| compound | case | theory | remark | result |
|---|---|---|---|---|
| single Ta_Mo defect on a site 2.3 Å under the stepped (321) surface of Mo | - | r2SCAN+rVV10 on rescaled rev-vdW-DF2 geometries | the same calculation in rev-vdW-DF2 missed its lab check on pure metals | substitution energy of Ta for Mo relative to bulk Ta and bulk Mo -0.56 eV; solute segregation energy (zero at the corresponding site 4.0 Å deep, negative where this site is more stable) -0.02 eV |
| amorphous 2:1:2 indium-gallium-zinc oxide | O atom (neighbours Ga at 1.81 Å (which has 4 O), In at 2.01 Å (4 O), Zn at 2.02 Å (4 O); 1.88 Å from the defect) at an O vacancy (charge +2; the missing O was bonded to 2 In, 1 Ga and 1 Zn; nearest metals Ga at 2.1 Å, Zn at 2.4 Å, In at 2.4 Å, In at 2.6 Å and Ga at 3.2 Å) | r2SCAN ΔSCF | not checked against measurements; a learned potential made the glass; without the cell's charged background, about 0.2 eV higher per unit of positive charge | oxygen 1s core-level binding energy minus its mean value in the film without defects 0.86 eV |